First-principles data

According to LDA, HfO2 (polar orthorhombic, No. 29) doped with Ta on 12.5% of cation sites and N on 6.25% of anion sites (stress-free, one Hf28Ta4O60N4 SQS, monodomain, 1 = long axis, 3 = polarization direction with fluorite as the nonpolar reference) (remark: not checked against measurements) has a piezoelectric charge coefficient (d33) of -1.7 pm/V, a piezoelectric charge coefficient (d31) of -2.0 pm/V, a piezoelectric charge coefficient (d32) of -1.8 pm/V, a piezoelectric charge coefficient (d15) of -2.4 pm/V, a piezoelectric charge coefficient (d24) of 7.8 pm/V and a clamped-film piezoelectric coefficient d33,f along c of -2.96 pm/V.
At the LDA level, HfO2:Gd (Pca2₁, 12.5% cation-site substitution, 3.12% of O sites vacant for charge balance) (stress-free, one Hf28Gd4O62 SQS, monodomain, 1 = long axis, 3 = polarization direction with fluorite as the nonpolar reference) (remark: not checked against measurements) shows a piezoelectric charge coefficient (d33) of -1.9 pm/V, a piezoelectric charge coefficient (d31) of 2.8 pm/V, a piezoelectric charge coefficient (d32) of -3.0 pm/V, a piezoelectric charge coefficient (d15) of 5.4 pm/V, a piezoelectric charge coefficient (d24) of 10.4 pm/V and a clamped-film piezoelectric coefficient d33,f along c of -2.09 pm/V.